DFT results

When F diffusion along the Σ19 (116)[1-10] symmetric tilt grain boundary in bcc W is calculated with RPBE (remark: the same calculation in r2SCAN missed its lab check), the E(substitutional F) − E(most stable F state there) is 0.79 eV, the energy of the F–vacancy pair on the W lattice sites above the F ground-state configuration there is 0.73 eV and the ΔE(F_i) relative to the most stable F state there is 0.00 eV. We ran r2SCAN on an O atom (bonded to 1 In, 1 Ga and 1 Zn; 3.37 Å from the defect) at an O vacancy (charge 0; the missing O was bonded to 1 In, 1 Ga and 1 Zn; nearest metals Zn at 2.1 Å, In at 2.3 Å, Ga at 2.5 Å, Ga at 2.6 Å and Zn at 3.2 Å) in amorphous In-Ga-Zn-O (In:Ga:Zn = 3:2:1) (remark: not checked against measurements; a learned potential made the glass; with the core hole its sign may differ) and found that its ΔE_B(O 1s, initial state) with respect to the pristine-film O average is -0.31 eV and its initial-state O 1s core-level binding energy shift relative to the same atom in the defect-free structure is -0.13 eV. We ran r2SCAN on N on Si's site with added H near the interface of nitrided SiO2 on 4H-SiC(11-20) (distance 2.3 Å from interface 1 into 4H-SiC) (remark: one site in one model; a metastable level in HSE06; the passivant doesn't stay bonded at the defect; includes a wider rearrangement of the stack; its depth differs with its charge; the same calculation in HSE06 missed its lab check) and found that its Fermi level above the 4H-SiC VBM at which charge states +2 and +1 have equal formation energy is 0.91 eV and its Fermi level above the 4H-SiC VBM at which charge states +1 and 0 have equal formation energy is 0.27 eV. We ran optB88-vdW//rev-vdW-DF2 on the elementary step HCOOH* → CHOH* + O* on the Ru(0001) surface precovered by 3.1 Me-amd nm⁻² (1.59 nm² cell, Me-amd: N,N'-dimethylacetamidinate) (remark: not checked against measurements; an adsorbed state may be short-lived) and found that its reaction energy at infinite separation of the adsorbed species is -0.52 eV. We ran r2SCAN+rVV10 on the etch step HF(g) → F (on 1 Ti) + H (on 1 O), with the surface's Ti-O parted (HF splitting its H-F bond, starting over Ti and O) on unmodified anatase TiO₂(001) (simulation cell with a 1.28 nm² cross-section parallel to the surface) (remark: not checked against measurements; the surface is metastable, as it has a lower form) and found that its energy of reaction, separated reactants to product is -2.65 eV. When nitrogen-site sulfur next to aluminum-site titanium in wurtzite AlN [P6₃mc, No. 186] (charge 0, spin 1, about C3v symmetry, nucleus: Ti with 4 N at 2.04 to 2.42 Å and 1 S at 2.35 Å, part of the defect and with the most spin) is calculated with r2SCAN on HSE06 geometries (remark: transition-metal guests' couplings missed their lab check; the orbital term is left out, and may be large; in a test radical the isotropic part was over 25% off the all-electron value), the ⁴⁷Ti anisotropic hyperfine coupling b (A∥ = a + 2b) is -5.76 MHz. When a single Co adatom at a close-packed step of Ir(100) is calculated with r2SCAN+rVV10 (remark: this method missed its lab check on barriers), the migration barrier on the upper terrace, by hopping is 0.952 eV, the energy barrier for hops parallel to the step, at its lower edge is 0.748 eV, the descent saddle-point energy for the hop mechanism, relative to the upper-edge adsorption site is 1.174 eV, the additional step-edge barrier for hopping down, taken as descent saddle energy minus terrace saddle energy is 0.314 eV, the activation energy for step descent via the exchange mechanism, starting at the upper edge is 1.680 eV and the Ehrlich–Schwoebel barrier for exchange (step-descent saddle energy minus terrace saddle energy) is 0.819 eV. When the band of the Al-O stretch of OH bonded to two Al (one mode per cell) at the reacting site after the step O-H* + SiCl4 → O-SiCl3* + HCl on OH-terminated α-Al₂O₃(0001) with 15.3 bridging OH nm⁻² (cell covering 1.4 square nanometres) is calculated with rev-vdW-DF2 (remark: such values missed their lab check in r2SCAN+rVV10; the product may have lower forms; less sure, as it couples to atoms that were held), the vibrational frequency in the harmonic approximation is 668 cm-1. When interstitial H near the interface of SiO2 on Si(001) (model 2) (1.4 Å into the Si from interface 1, bonded to 2 Si at charge +1, bonded to 1 Si at charge -1) is calculated with HSE06 (remark: one site in one model; includes a wider rearrangement of the stack; this method missed its lab check), the U_eff = E(q+1) + E(q−1) − 2E(q) at q = 0 is 0.35 eV. When CH₃N(CH₂)CH₃ surface species on a Ni₂Al₃(101̄1) slab with aluminum termination is calculated with RPBE//rev-vdW-DF2 (remark: the same calculation in rev-vdW-DF2 missed its lab check), the formation energy referenced to gas-phase CH₄, NH₃ and H₂ is 2.74 eV. We ran HSE06 on r2SCAN geometries on the metal atom (of those within 4 Å) whose 1s level changes most at interstitial H (charge +1) in amorphous indium zinc oxide with an atomic In:Zn ratio of 2:1 (remark: such values missed their lab check, which had only other elements; a learned potential made the glass; some sites include a lasting rearrangement of the glass) and found that its mean absolute nuclear quadrupole coupling constant C_Q of indium-115 across 18 sites where that atom is indium is 257 MHz, its minimum magnitude of the ¹¹⁵In quadrupolar coupling constant C_Q over 18 In sites is 130 MHz, its maximum magnitude of the ¹¹⁵In quadrupolar coupling constant C_Q over 18 In sites is 419 MHz, its 1σ width of the distribution of indium-115 quadrupolar coupling (C_Q) magnitudes over 18 In sites is 76 MHz, its average absolute ¹¹⁵In quadrupole coupling constant C_Q for the 11 sites where In is bonded to 5 O is 274 MHz and its average absolute ¹¹⁵In quadrupole coupling constant C_Q for the 6 sites where In is bonded to 6 O is 229 MHz. When zirconium-site magnesium next to zirconium-site niobium in monoclinic ZrO₂ (charge -1, atom: Mg with 7 O at 2.08 to 2.48 Å, part of the defect) is calculated with r2SCAN ΔSCF (remark: such values missed their lab check, which had only other elements; the frozen core may make Mg's shifts 10 to 20% too large), the Mg 2p core-level binding energy shift relative to substitutional Mg on the Zr site in charge state -2 is 0.30 eV, the initial-state contribution to the Mg 2p core-level shift relative to substitutional Mg on the Zr site in charge state -2 is 0.29 eV and the final-state contribution to the Mg 2p core-level shift relative to Mg on the Zr site in charge state -2 is 0.01 eV. When the aqueous cleavage of the Ti-N bond of Ti(NH2)3-NHTi(NH2)3 (a cluster model of a nitrogen-rich nitride of Ti) by HF2⁻ (microsolvated by 3 extra waters, 1 mol/L etchant, metal binds the entering ligand first) is calculated with ωB97M-V/SMD//B3LYP-D4 (remark: this method missed its lab check; no saddle was found, so a constrained structure stands in for it; includes the metal's uptake of water; the metal may hold too few waters; forms with a further bridge, which can be much lower, were left out), the Gibbs energy of the Ti–N cleavage transition state (TS2) at 25 °C measured from the reactants at infinite separation is -337.9 kJ mol⁻¹. When a single F atom inserted into amorphous W₃₆Si₁₄N₅₀ (without quantum tunnelling, averaged across cells) is calculated with RPBE + harmonic transition-state theory on rescaled r2SCAN geometries and vibrations (remark: not checked against measurements; the glass itself settled at a site, which makes this unsure; a most stable site has a host atom moved to another place, and a lower one may have been missed; a cell of the glass isn't fully settled; the settled glass's own saddles weren't calculated, which makes the barrier unsure; an unconverged hop may be higher; for H in metallic glasses such barriers are mostly above the measured ones; a learned potential made the glass; may be off by several orders of magnitude), the lg(D/(m²·s⁻¹)) at 25 °C is -65.3, the lg(D/(m²·s⁻¹)) at 100 °C is -53.5 and the lg(D/(m²·s⁻¹)) at 400 °C is -32.7. We ran LAK on r2SCAN geometries on an In atom (bonded to 5 O; 2.44 Å from the defect) at interstitial H (charge +1; as a hydroxyl; nearest metals Zn at 2.4 Å, Ga at 2.4 Å, In at 2.4 Å, In at 2.5 Å and Zn at 2.6 Å) in amorphous In-Ga-Zn-O (In:Ga:Zn = 5:1:3) (remark: such values missed their lab check, which had only other elements; a learned potential made the glass) and found that its ¹¹⁵In NQCC (C_Q) is -332 MHz. We ran r2SCAN on an extra Be atom in amorphous Ta39Al14N47 (relaxed from the largest voids, mean over sites) (remark: not checked against measurements; a learned potential made the glass) and found that its solution energy referenced to bulk Be is 0.38 eV. When an O atom (bonded to 2 Ga and 1 Zn; 2.78 Å from the defect) at an O vacancy holding one H (charge +1; as H on metal; the missing O was bonded to 1 In and 2 Ga; nearest metals Ga at 1.7 Å, In at 2.7 Å, Ga at 2.9 Å, Ga at 3.0 Å and Zn at 3.1 Å) in amorphous In-Ga-Zn-O (In:Ga:Zn = 1:2:1) is calculated with r2SCAN (remark: not checked against measurements; a learned potential made the glass; without the cell's charged background, about 0.2 eV higher per unit of positive charge; with the core hole its sign may differ), the ΔE_B(O 1s, initial state) with respect to the pristine-film O average is 0.29 eV and the initial-state O 1s core-level binding energy shift relative to the same atom in the defect-free structure is 0.03 eV. When W replacing Al at the coincidence heterointerface of Al₃Sc(111) and the Ta-terminated (0001) face of WC-prototype TaN (Γ = 1/0.87 atoms/nm², 1:4 interface supercell, twisted by 0°, TaN lattice strained -1.6% and -1.6%) is calculated with RPBE (remark: the same calculation in r2SCAN missed its lab check; an idealized interface, with no sites tried inside the TaN; the conductor would break within itself first), the Rice-Wang embrittlement energy per solute atom, signed negative for embrittlers and positive for cohesion enhancers, solute ending up on the Al₃Sc fracture surface is 0.08 eV. We ran LDA on r2SCAN+rVV10 geometries on Sn substituting for Zn at the 180° domain wall on (213̄0) in wurtzite ZnO (kinked IDB*, kink spacing 2½ cells, migrating by kink motion, charge state +2, one defect per 89 Å² of wall) (remark: not checked against measurements; uncorrected for its images' field, which can attract the wall) and found that its E_b to the domain wall (positive if attractive) is 0.309 eV and its unsigned energy difference of the defect between the two domains is 0.001 eV. We ran PBEsol on Mo substituting for Si at the (131) twin boundary in C54 TiSi2 (one solute atom per 0.73 nm², with a the shortest axis and c the longest) (remark: not checked against measurements; the solute relaxes over 1 Å off that site) and found that its minimum segregation energy over all sites, relative to a substitutional site in bulk TiSi₂ (negative if bound) is -0.99 eV. When intergranular diffusion of Ga along the Σ5 (210)[001] symmetrical tilt boundary in fcc Cu is calculated with RPBE (remark: the same calculation in r2SCAN missed its lab check), the activation energy for diffusion along [001] (including any defect formation energy) is 0.67 eV and the activation energy for diffusion along [12̄0] (including any defect formation energy) is 0.69 eV. When an O atom (bonded to 1 Ga and 3 Zn; 2.67 Å from the defect) at an O vacancy (charge +2; the missing O was bonded to 4 Zn; nearest metals Zn at 1.9 Å, Zn at 2.2 Å, Zn at 2.4 Å, Zn at 2.7 Å and Zn at 2.9 Å) in amorphous In-Ga-Zn-O (In:Ga:Zn = 1:1:2) is calculated with HSE06 on r2SCAN geometries (remark: such values missed their lab check; a learned potential made the glass), the ¹⁷O quadrupole coupling C_Q (eQV_zz/h) is -2.92 MHz. We ran r2SCAN on atomic Ni incorporated interstitially in silicon-rich a-SiN:H ([H] = 13 at.%) (Fermi energy at midgap) (remark: not checked against measurements; the glass is a bond-switching model) and found that its energetically favoured charge state is 0.00 e. When the ligand-exchange pathway from RuOF₄ + Al(CH₃)₂Cl to RuOClF₃ + Al(CH₃)₂F in the gas phase is calculated with ωB97X-D3(BJ), the S(TS) − ΣS(isolated starting reactants) at 298 K and 1 bar for step 2 of 2 on the singlet path is -186.4 J/(mol K) and the change in zero-point energy from the free reactants to the transition state of step 2 of 2 on the singlet surface is 4.1 kJ mol⁻¹. When aluminum-site gadolinium in cubic ordered AlSb₀.₇₅As₀.₂₅ [P4̄3m, No. 215] (ordered compound, μ_i set to the pure elements) is calculated with rev-vdW-DF2 with HSE06 band edges (remark: the guest's 4f shell is frozen; not checked against measurements), the energy of defect formation with the Fermi level at the gap centre is 0.14 eV and the equilibrium charge state for a mid-gap Fermi level is 0.00 e. We ran PBE0-D3(BJ)//ωB97X-D3(BJ) on the gas-phase oxygen atom transfer (OAT) reaction of IrCl₃ with N₂O forming IrOCl₃ and N₂ (remark: the same calculation in ωB97M-V missed its lab check on activation energies; strong spin-orbit coupling is left out; a far lower saddle may exist) and found that its enthalpy of the singlet transition state relative to the separated reactants at 298 K is 95.3 kJ mol⁻¹. When parallel-stacked bilayer WS₂ along the AbA BcB → AbA CaC sliding path (strain: +2% biaxial, stacking order: bottom → top, anions: uppercase) is calculated with rev-vdW-DF2 (remark: not checked against measurements; this method probably binds layers somewhat too strongly), the interlayer binding energy E_b is 21.92 meV/Å^2, the energy barrier to lateral sliding of the layers is 16.56 meV per unit cell and the area-normalized sliding barrier is 1.829 meV/Å^2. When perovskite-type CaTiO₃ co-doped on the Ca sublattice with 1 Bi and 1 Li per 8 formula units (Pm-symmetry configuration, lowest in energy of those found, stress σ = 0, pseudocubic directions with c ≥ b ≥ a) is calculated with PBEsol on r2SCAN+rVV10 geometries (remark: not checked against measurements), the average lithium Born charge along a is 1.14 e, the mean Born effective charge Z*_bb of Li is 1.31 e, the mean Z*_cc(Li) is 1.12 e, the average titanium Born charge along a is 6.74 e, the mean Born effective charge Z*_bb of Ti is 6.64 e and the mean Z*_cc(Ti) is 6.24 e. We ran optB88-vdW on rev-vdW-DF2 geometries on an ordered monolayer of the amine C10H6F17N (R-NH2 → RNH2*, R = 1H,1H,2H,2H-perfluorodecyl) on clean tantalum (110) surface (coverage 2.61 molecules nm⁻², 1 per surface cell) (remark: not checked against measurements) and found that its energy of reaction per attached molecule starting from the unfunctionalised substrate and the gas (negative if downhill) is -2.23 eV. We ran harmonic transition-state theory on rev-vdW-DF2 on dissociation of adsorbed AlI₃ into AlI₂* and I* on the Al/Ni-terminated (110) surface of NiAl at an EtCp precoverage of 3.0 nm⁻² (1.64 nm² of surface per periodic cell) (remark: this method missed its lab check on clean surfaces' barriers; the saddle has no imaginary mode on a rigid slab; any barrier to entering the layer is left out; may be too fast, as any rise to the separated fragments isn't counted) and found that its log10 of the reactive uptake coefficient at 300 °C, excluding site blocking by the layer is -1.5. We ran harmonic transition-state theory on r2SCAN+rVV10//rev-vdW-DF2 on the reaction TiCpCl3* → TiCl3* + (Cp)* on Al-terminated γ-TiAl(110) precovered with 5.8 C2H5 per nm² (1.37 nm² of surface per periodic cell) (remark: the same calculation in rev-vdW-DF2 missed its lab check on clean surfaces' barriers; the surface itself rearranges; the energy of spin polarization is rev-vdW-DF2's; the layer rearranges into a higher form than its reference, and a lower one may exist; may include a further rebuilding of the surface; only an estimate, as no saddle converged; the slab's lower magnetic state isn't used; may be too fast, as any rise to the separated fragments isn't counted) and found that its log10(k_f/s⁻¹) at 200 °C is -29.7, its log10(k_f/s⁻¹) at 300 °C is -22.3, its log10(k_f/s⁻¹) at 400 °C is -17.1 and its log10 of the reactive uptake coefficient at 300 °C, excluding site blocking by the layer is -34.6. When an oxygen monovacancy in rutile GeO₂ (spin-polarized, total moment 1 μB at charge state +1 and 0 μB at charge state 0) is calculated with HSE06 (remark: one charge is never the lowest (negative U); such barriers missed their lab check, and real ones can be far lower), the Marcus electron-capture barrier, q = +1 is 0.00 eV, the ΔE_b for hole capture, q = 0 (classical, from potential energy curves along the configuration coordinate) is 0.23 eV and the activation barrier for capture of a hole at charge 0, Marcus model is 0.29 eV.